{"formula": "SnO2 (P42/mnm) with As on 6.25% of the Sn sites (1.7×10²¹ cm⁻³)", "case": "periodic array of neutral dopants, at the undoped r2SCAN lattice, no spin-orbit coupling", "xc": "HSE06 on r2SCAN geometries", "remark": "this method missed its lab check; the mass is rough, as the band is strongly mixed", "conduction-electron optical mass m_opt [m₀]": 0.430, "Drude plasma frequency [eV]": 2.35}
{"formula": "Te-substituted GaN (P63mc, N-site dopant fraction 2.78%, dopant concentration 1.2×10²¹ cm⁻³)", "case": "regularly spaced neutral dopants, constrained to the pristine r2SCAN cell, no SO coupling", "xc": "r2SCAN meta-GGA", "remark": "the same calculation in HSE06 missed its lab check", "conduction-electron optical mass m_opt [m₀]": 0.477, "Drude plasma frequency [eV]": 1.88}
{"formula": "Si3Ge (P-4m2) with Te on 2.08% of the Ge sites (2.5×10²⁰ cm⁻³)", "case": "ordered alloy, periodic array of neutral dopants, at the undoped r2SCAN lattice, no spin-orbit coupling", "xc": "r2SCAN meta-GGA", "remark": "the same calculation in HSE06 missed its lab check; the mass is rough, as the band is strongly mixed; the sampled k-points may miss some valleys", "conduction-electron optical mass m_opt [m₀]": 0.476, "Drude plasma frequency [eV]": 1.21}
{"formula": "ZnO:Ti (P6_3mc, N_Ti = 8.8×10²⁰ cm⁻³, substitutional on 2.08% of the Zn sublattice)", "case": "regularly spaced neutral dopants, constrained to the pristine r2SCAN cell, no SO coupling", "xc": "LAK on r2SCAN geometries", "remark": "the same calculation in HSE06 missed its lab check", "conduction-electron optical mass m_opt [m₀]": 0.538, "Drude plasma frequency [eV]": 2.13}
{"formula": "ZnO (P63mc) with Si on 6.25% of the Zn sites (2.6×10²¹ cm⁻³)", "case": "periodic array of neutral dopants, at the undoped r2SCAN lattice, no spin-orbit coupling", "xc": "LAK on r2SCAN geometries", "remark": "the same calculation in HSE06 missed its lab check", "conduction-electron optical mass m_opt [m₀]": 0.728, "Drude plasma frequency [eV]": 3.17}
{"formula": "SnO2 (P42/mnm) with H on 2.08% of the O sites (1.1×10²¹ cm⁻³)", "case": "periodic array of neutral dopants, at the undoped r2SCAN lattice, no spin-orbit coupling", "xc": "TASK on r2SCAN geometries", "remark": "the same calculation in HSE06 missed its lab check; the mass is rough, as the band is strongly mixed", "conduction-electron optical mass m_opt [m₀]": 0.607, "Drude plasma frequency [eV]": 1.62}
{"formula": "C2/m β-Ga₂O₃ with 4.17% Sn-for-Ga substitution (1.6×10²¹ dopants per cm³)", "case": "r2SCAN cell dimensions of the dopant-free crystal, periodic neutral dopants on 6-coordinate sites with O ligands, local point group m, spin-orbit effects excluded", "xc": "TASK on r2SCAN geometries", "remark": "the same calculation in HSE06 missed its lab check", "conduction-electron optical mass m_opt [m₀]": 0.499, "Drude plasma frequency [eV]": 2.09}
{"formula": "SnO₂ (space group P42/mnm) with 1.56% of the O atoms replaced by H (8.6×10²⁰ cm⁻³)", "case": "regularly spaced neutral dopants, constrained to the pristine r2SCAN cell, no SO coupling", "xc": "r2SCAN meta-GGA", "remark": "the same calculation in HSE06 missed its lab check", "conduction-electron optical mass m_opt [m₀]": 0.445, "Drude plasma frequency [eV]": 1.63}
{"formula": "4H-SiC:As (P63mc, 1.56% of C sites, [As] = 7.6×10²⁰ cm⁻³)", "case": "periodic supercell, dopant charge state q = 0, h site next to 4 Si, undoped r2SCAN cell parameters, site point group 3m, SOC not included", "xc": "HSE06 on r2SCAN geometries", "remark": "this method missed its lab check; another form is close in energy, and other methods may prefer it", "conduction-electron optical mass m_opt [m₀]": 0.409, "Drude plasma frequency [eV]": 1.60}
{"formula": "silicon-doped InAs (F-43m) with a dopant concentration of 2.8×10²⁰ atoms/cm³ (1.56% of the indium replaced)", "case": "periodic doping, neutral charge state, lattice vectors held at pristine r2SCAN+rVV10 values, SOC off", "xc": "LAK on r2SCAN geometries", "remark": "the same calculation in HSE06 missed its lab check; the sampled k-points may miss some valleys", "conduction-electron optical mass m_opt [m₀]": 0.248, "Drude plasma frequency [eV]": 1.24}
{"formula": "3C-SiC (F-43m) with Bi on 3.7% of the C sites (1.8×10²¹ cm⁻³)", "case": "periodic array of neutral dopants, at the undoped r2SCAN lattice, no spin-orbit coupling", "xc": "LAK on r2SCAN geometries", "remark": "the same calculation in HSE06 missed its lab check; the mass is rough, as the band is strongly mixed", "conduction-electron optical mass m_opt [m₀]": 0.374, "Drude plasma frequency [eV]": 2.57}
{"formula": "B-substituted ZnO (P63mc, Zn-site dopant fraction 6.25%, dopant concentration 2.6×10²¹ cm⁻³)", "case": "regularly spaced neutral dopants, constrained to the pristine r2SCAN cell, no SO coupling", "xc": "LAK on r2SCAN geometries", "remark": "the same calculation in HSE06 missed its lab check; the mass is rough, as the band is strongly mixed", "conduction-electron optical mass m_opt [m₀]": 0.694, "Drude plasma frequency [eV]": 2.29}
{"formula": "SiGe (F-43m) with Bi on 0.926% of the Si sites (2.2×10²⁰ cm⁻³)", "case": "ordered alloy, periodic array of neutral dopants, at the undoped r2SCAN lattice, no spin-orbit coupling", "xc": "r2SCAN meta-GGA", "remark": "the same calculation in HSE06 missed its lab check", "conduction-electron optical mass m_opt [m₀]": 0.332, "Drude plasma frequency [eV]": 0.949}
{"formula": "phosphorus-doped SiGe (F-43m) with a dopant concentration of 8.7×10²⁰ atoms/cm³ (3.7% of the silicon replaced)", "case": "ordered alloy, periodic dopants in charge state q = 0, undoped lattice parameters from r2SCAN, w/o SOC", "xc": "LAK on r2SCAN geometries", "remark": "the same calculation in HSE06 missed its lab check", "conduction-electron optical mass m_opt [m₀]": 0.403, "Drude plasma frequency [eV]": 1.72}
{"formula": "0.781 at.% As-substituted Ge (Fd-3m, impurity density 3.4×10²⁰ cm⁻³)", "case": "non-SOC calculation, ordered array of neutral impurities, host at its undoped r2SCAN lattice constants, conduction band edge defined at L", "xc": "TASK on r2SCAN geometries", "remark": "the same calculation in HSE06 missed its lab check; the sampled k-points may miss some valleys", "conduction-electron optical mass m_opt [m₀]": 0.146, "Drude plasma frequency [eV]": 1.80}
{"formula": "InGaZnO4 (R3m) with Ti on 6.25% of the Zn sites (7.7×10²⁰ cm⁻³)", "case": "crystal with Ga and Zn in separate layers, periodic array of neutral dopants, at the undoped r2SCAN lattice, no spin-orbit coupling", "xc": "TASK on r2SCAN geometries", "remark": "the same calculation in HSE06 missed its lab check", "conduction-electron optical mass m_opt [m₀]": 0.602, "Drude plasma frequency [eV]": 1.87}
{"formula": "Al-doped InGaZnO₄ (R3m, 25% of Zn sites substituted, 3.1×10²¹ cm⁻³)", "case": "gallium and zinc occupying different crystal layers, neutral dopant superlattice, r2SCAN cell parameters of the undoped host, SOC excluded", "xc": "LAK on r2SCAN geometries", "remark": "the same calculation in HSE06 missed its lab check", "conduction-electron optical mass m_opt [m₀]": 0.650, "Drude plasma frequency [eV]": 2.55}
{"formula": "C2/m β-Ga₂O₃ with 8.33% Ge-for-Ga substitution (3.2×10²¹ dopants per cm³)", "case": "r2SCAN cell dimensions of the dopant-free crystal, periodic neutral dopants on 4-coordinate sites with O ligands, local point group m, spin-orbit effects excluded", "xc": "TASK on r2SCAN geometries", "remark": "the same calculation in HSE06 missed its lab check; another form is close in energy, and other methods may prefer it", "conduction-electron optical mass m_opt [m₀]": 0.565, "Drude plasma frequency [eV]": 2.78}
{"formula": "1.3×10²¹ cm⁻³ Sb-doped SiC (polytype 4H, P63mc, C-site dopant fraction 2.78%)", "case": "periodic supercell, dopant charge state q = 0, h site next to 4 Si, undoped r2SCAN cell parameters, site point group 3m, SOC not included", "xc": "TASK on r2SCAN geometries", "remark": "the same calculation in HSE06 missed its lab check; another form is close in energy, and other methods may prefer it; the mass is rough, as the band is strongly mixed", "conduction-electron optical mass m_opt [m₀]": 0.445, "Drude plasma frequency [eV]": 2.04}
{"formula": "silicon-doped InP (F-43m) with a dopant concentration of 6.1×10²⁰ atoms/cm³ (3.12% of the indium replaced)", "case": "periodic doping, neutral charge state, lattice vectors held at pristine r2SCAN+rVV10 values, SOC off", "xc": "r2SCAN meta-GGA", "remark": "the same calculation in HSE06 missed its lab check; the sampled k-points may miss some valleys", "conduction-electron optical mass m_opt [m₀]": 0.287, "Drude plasma frequency [eV]": 1.72}
{"formula": "InGaZnO4 (R3m) with Lu on 25% of the Zn sites (3.1×10²¹ cm⁻³)", "case": "crystal with Ga and Zn in separate layers, periodic array of neutral dopants, at the undoped r2SCAN lattice, no spin-orbit coupling", "xc": "r2SCAN meta-GGA", "remark": "the same calculation in HSE06 missed its lab check", "conduction-electron optical mass m_opt [m₀]": 0.656, "Drude plasma frequency [eV]": 2.54}
{"formula": "W-doped InGaZnO₄ (R3m, 11.1% of Ga sites substituted, 1.4×10²¹ cm⁻³)", "case": "crystalline, Ga and Zn in distinct layers, ordered neutral dopants, lattice constants fixed at pristine r2SCAN values, dopant site symmetry m, SOC neglected", "xc": "TASK on r2SCAN geometries", "remark": "the same calculation in HSE06 missed its lab check; another form is close in energy, and other methods may prefer it; the mass is rough, as the band is strongly mixed", "conduction-electron optical mass m_opt [m₀]": 0.576, "Drude plasma frequency [eV]": 1.81}
{"formula": "InGaZnO4 (R3m) with Zr on 25% of the Zn sites (3.1×10²¹ cm⁻³)", "case": "crystal with Ga and Zn in separate layers, periodic array of neutral dopants, at the undoped r2SCAN lattice, no spin-orbit coupling", "xc": "r2SCAN meta-GGA", "remark": "the same calculation in HSE06 missed its lab check", "conduction-electron optical mass m_opt [m₀]": 0.836, "Drude plasma frequency [eV]": 3.18}
{"formula": "Zr-doped InGaZnO₄ (R3m, 25% of In sites substituted, 3.1×10²¹ cm⁻³)", "case": "gallium and zinc occupying different crystal layers, neutral dopant superlattice, r2SCAN cell parameters of the undoped host, SOC excluded", "xc": "LAK on r2SCAN geometries", "remark": "the same calculation in HSE06 missed its lab check", "conduction-electron optical mass m_opt [m₀]": 0.747, "Drude plasma frequency [eV]": 2.38}